Relaxed structures from a DFT study of a free-standing (110) film of 8 cation layers cut from cubic (Fm-3m) ZrO2; with 3 H2O taken up on each face per 36 Å² cell

They can include metastable forms, forms that only their symmetry keeps from distorting, and reference structures, such as a clean host or a free molecule. Many lattices were held, and may come from another functional. Learned potentials proposed many of the starting structures, and made any amorphous part.

A film (12 H, 38 O and 16 Zr atoms), relaxed in r2SCAN+rVV10:
66
Lattice="5.0797 0 0 0 7.1838 0 0 0 32" pbc="T T F"
O 2.775 5.44 7.035
H 0.738 6.658 7.008
H 3.267 4.594 7.064
H 3.488 6.101 7.122
H 4.627 2.49 7.201
O 0.059 7.091 7.538
O 4.333 3.219 7.758
H 1.901 5.253 8.444
H 2.972 1.389 8.484
O 3.196 0.929 9.3
O 1.317 5.169 9.253
Zr 4.981 3.611 9.633
Zr 5.016 7.049 9.552
O 0.803 1.784 9.819
O 3.884 5.375 9.838
O 3.552 3.206 11.032
O 1.156 6.829 11.242
Zr 2.303 1.621 11.26
Zr 2.534 5.269 11.37
O 1.081 3.748 11.511
O 3.696 0.094 11.585
O 1.226 1.565 13.023
O 3.777 5.083 12.993
Zr 5.002 7.122 13.187
Zr 0.025 3.513 13.305
O 3.813 1.919 13.44
O 1.23 5.498 13.452
O 1.299 3.377 14.897
O 3.8 6.949 14.866
Zr 2.58 1.75 15.061
Zr 2.487 5.369 15.074
O 1.271 0.167 15.26
O 3.836 3.778 15.265
O 3.783 1.608 16.733
O 1.269 5.219 16.738
Zr 0.055 0.017 16.926
Zr 5.04 3.636 16.935
O 1.241 2.009 17.101
O 3.82 5.62 17.134
O 1.318 7.072 18.544
O 3.814 3.465 18.561
Zr 2.517 1.872 18.69
Zr 2.622 5.446 18.814
O 3.852 0.306 19.005
O 1.321 3.82 18.976
O 3.931 5.293 20.413
O 1.467 1.636 20.487
Zr 0.012 0.118 20.63
Zr 0.243 3.765 20.738
O 1.391 5.742 20.756
O 4.078 2.179 20.974
O 3.74 0.009 22.161
O 1.744 3.601 22.178
Zr 2.643 1.773 22.366
Zr 2.608 5.519 22.448
O 1.227 0.216 22.747
O 4.432 4.461 22.699
H 4.654 3.997 23.513
H 0.643 0.133 23.556
O 3.289 2.17 24.24
O 2.487 5.48 24.462
H 2.996 2.901 24.795
H 4.357 0.796 24.936
H 4.136 6.472 24.877
H 1.807 5.912 24.992
O 4.85 7.134 24.965

A film (12 H, 38 O and 16 Zr atoms), relaxed in r2SCAN+rVV10:
66
Lattice="5.0797 0 0 0 7.1838 0 0 0 32" pbc="T T F"
H 5.051 3.625 7.023
H 0.987 0.671 7.152
H 4.13 1.658 7.66
H 2.921 0.589 7.833
O 3.939 0.679 7.765
O 4.626 3.232 7.789
O 1.432 0.566 7.998
H 3.059 5.494 8.581
H 1.923 2.188 8.714
O 3.726 5.564 9.275
O 1.935 2.88 9.402
Zr 0.056 0.064 9.565
Zr 5.066 3.77 9.738
O 1.136 5.45 9.692
O 4.426 1.853 10.254
O 1.827 0.428 10.686
Zr 2.49 5.637 11.255
Zr 2.577 2.148 11.382
O 3.814 4.003 11.477
O 4.331 6.709 11.544
O 1.274 3.779 11.624
O 3.812 1.853 13.05
O 1.787 6.165 13.07
O 1.278 1.686 13.19
Zr 0.002 3.529 13.284
Zr 5.042 0.045 13.395
O 4.327 5.301 13.923
O 1.798 3.833 14.412
Zr 2.511 1.896 14.932
Zr 2.526 5.604 15.056
O 3.797 0.24 15.152
O 1.246 0.089 15.295
O 4.356 2.959 15.26
O 3.791 5.3 16.724
O 1.821 2.427 16.762
O 1.258 5.148 16.874
Zr 5.062 6.969 16.965
Zr 5.058 3.484 17.09
O 4.335 1.558 17.603
O 1.757 0.092 18.114
Zr 2.503 5.333 18.61
Zr 2.563 1.845 18.751
O 3.832 3.715 18.821
O 1.286 3.503 18.981
O 4.27 6.453 18.96
O 3.828 1.665 20.421
O 1.704 5.793 20.433
O 1.298 1.383 20.58
Zr 0.061 3.252 20.66
Zr 5.036 6.965 20.765
O 4.327 4.96 21.328
O 1.784 3.53 21.919
O 3.66 7.123 22.264
Zr 2.51 1.613 22.367
Zr 2.596 5.351 22.374
O 4.454 2.53 22.663
O 1.164 6.973 22.754
H 4.572 3.121 23.416
H 0.572 7.039 23.561
O 3.084 4.829 24.251
O 2.401 1.811 24.384
H 2.819 4.03 24.725
H 4.041 0.656 24.821
H 1.715 1.419 24.936
H 4.255 6.333 24.977
O 4.743 7.177 24.959
